1. CoCuBaF6 (C2): HISS highest spin moment of any atom 2.705 μB
2. CeNaSe2 (11-20) (R-3m), 12.7 Å thick: LDA+U highest spin moment of any atom 0.999 μB